Computed values

Task: estimate the AM05+SOC result for CsCl-type SiRu [Pm3̄m, #221] (-1.6% equibiaxial strain in (001)).
Answer: density of electronic states g(E) within roughly 0.2 eV on either side of the Fermi level 0.110 states/eV per atom, energy difference ΔE with respect to the unstrained lattice 12.47 meV per atom and ⟨σ∥⟩ (tension positive) -10.34 GPa